DFT results

| Crystal | measured | Functional | B0 [GPa] |
|---|---|---|---|
| diamond cubic silicon | bulk modulus 99 GPa (experimental reference value) | r²SCAN0 | 103 |
| villiaumite (sodium fluoride) | bulk modulus 48.2 GPa (298 K, adiabatic, from single-crystal elastic constants, ultrasonic) | RPBE | 38 |